First-principles data

* ordered Al0.5Ga1.5S3 (P1): B3LYP lowest optical-branch frequency at the BZ center (negative for an imaginary mode) 79.98 cm⁻¹
* WF3 (C2/m), +2.4% biaxial strain in the (001) plane: rVV10 lowest optical-branch frequency at the BZ center (negative for an imaginary mode) 169.5 cm⁻¹
* MoRuIrO6 (P3m1), +1% biaxial strain in the (0001) plane: DFT (PBEsol) lowest optical-branch frequency at the BZ center (negative for an imaginary mode) 144.7 cm⁻¹
* PtZn2 (P-3m1): HSE06 hybrid DFT lowest optical-branch frequency at the BZ center (negative for an imaginary mode) 85.01 cm⁻¹
* ZnAl2O4 spinel, -1% biaxial strain in the (110) plane: r²SCAN+D3(BJ)-ATM lowest optical-branch frequency at the BZ center (negative for an imaginary mode) 195.4 cm⁻¹, one-third of the trace of the high-frequency dielectric tensor 3.207, n_avg (long-wavelength limit, mean over directions) 1.791; vs expt.: unstrained ZnAl2O4 (gahnite, Fd-3m): refractive index 1.8 (at 589 nm)
* CsSnFBr2 (P2_1/m), at 1.5 GPa: MACE-MPA-0 (machine-learned potential) lowest optical-branch frequency at the BZ center (negative for an imaginary mode) 31.27 cm⁻¹
* ordered Na1.5Li0.5SrO2 (Cm): DFT (PBEsol) lowest optical-branch frequency at the BZ center (negative for an imaginary mode) 93.87 cm⁻¹, one-third of the trace of the high-frequency dielectric tensor 3.427, n_avg (long-wavelength limit, mean over directions) 1.851
* ScAgCd2 (Fm-3m), -0.8% biaxial strain in the (111) plane: HSEsol lowest optical-branch frequency at the BZ center (negative for an imaginary mode) 109.0 cm⁻¹
* Hf3GeSn2 (P3m1): HSE06 hybrid DFT lowest optical-branch frequency at the BZ center (negative for an imaginary mode) 18.92 cm⁻¹
* Hf2TiSiO8 (I-4m2), at 6 GPa: DFT (PBEsol) lowest optical-branch frequency at the BZ center (negative for an imaginary mode) 79.42 cm⁻¹, directionally averaged lattice thermal conductivity κL at 300 K 5.342 W/(m·K), lattice thermal conductivity perpendicular to the c axis at 300 K 5.350 W/(m·K), c-axis lattice thermal conductivity at 300 K 5.327 W/(m·K), average lattice thermal conductivity of the isotopically pure crystal at 300 K 5.354 W/(m·K)
* K3AuO2 (Ibam): r²SCAN+D3(BJ) lowest optical-branch frequency at the BZ center (negative for an imaginary mode) 62.50 cm⁻¹, one-third of the trace of the high-frequency dielectric tensor 3.492, n_avg (long-wavelength limit, mean over directions) 1.869
* Ca2Zn2O2SeTe (P3m1): PET-OMat-S (machine-learned potential) lowest optical-branch frequency at the BZ center (negative for an imaginary mode) 42.01 cm⁻¹, directionally averaged lattice thermal conductivity κL at 300 K 2.589 W/(m·K), lattice thermal conductivity perpendicular to the c axis at 300 K 3.220 W/(m·K), c-axis lattice thermal conductivity at 300 K 1.327 W/(m·K), average lattice thermal conductivity of the isotopically pure crystal at 300 K 2.630 W/(m·K)
* Zr2Te3SeCl4 (Cm), +4.5% shear strain between [100] and [010]: HSE06 hybrid DFT lowest optical-branch frequency at the BZ center (negative for an imaginary mode) 52.79 cm⁻¹
* Ni9CdIn2 (P-3m1): MACE-MPA-0 (machine-learned potential) lowest optical-branch frequency at the BZ center (negative for an imaginary mode) 76.09 cm⁻¹
* CaO3 (Aea2), +1.5% biaxial strain in the (001) plane: DFT-LDA lowest optical-branch frequency at the BZ center (negative for an imaginary mode) 75.15 cm⁻¹, one-third of the trace of the high-frequency dielectric tensor 3.375, n_avg (long-wavelength limit, mean over directions) 1.837
* HgMg5S3Se3 (P3m1): DFT (PBEsol) lowest optical-branch frequency at the BZ center (negative for an imaginary mode) 22.42 cm⁻¹
* MoPt (P-6m2): DFT (PBEsol) lowest optical-branch frequency at the BZ center (negative for an imaginary mode) 151.5 cm⁻¹, ab-plane electron-phonon resistivity at 300 K 9.369 micro-ohm cm, phonon-limited resistivity along the c axis at 300 K 12.36 micro-ohm cm, total EPC strength λ 0.544, mean free path of electrons at 300 K 7.632 nm
* Ag2CO3 (P21/m), at 7.5 GPa: r2SCAN meta-GGA lowest optical-branch frequency at the BZ center (negative for an imaginary mode) 24.59 cm⁻¹
* FeRhCoSi (F-43m): HISS lowest optical-branch frequency at the BZ center (negative for an imaginary mode) 227.1 cm⁻¹
* Li2CaPbBr6 (R3): HSE06 hybrid DFT lowest optical-branch frequency at the BZ center (negative for an imaginary mode) 42.56 cm⁻¹
* GeSSe (P-3m1), on the lattice of HfSSe: r²SCAN+rVV10 lowest optical-branch frequency at the BZ center (negative for an imaginary mode) 22.41 cm⁻¹
* Sr4N2HBr (R-3m): optB88-vdW lowest optical-branch frequency at the BZ center (negative for an imaginary mode) 41.56 cm⁻¹
* AgMnO2 (C2/m), -1% biaxial strain in the (100) plane: DFT (PBEsol) (remark: not the ground state) lowest optical-branch frequency at the BZ center (negative for an imaginary mode) 79.09 cm⁻¹
* Ba2BeN2 (I4/mmm): PBEsol+D3(BJ) lowest optical-branch frequency at the BZ center (negative for an imaginary mode) 58.86 cm⁻¹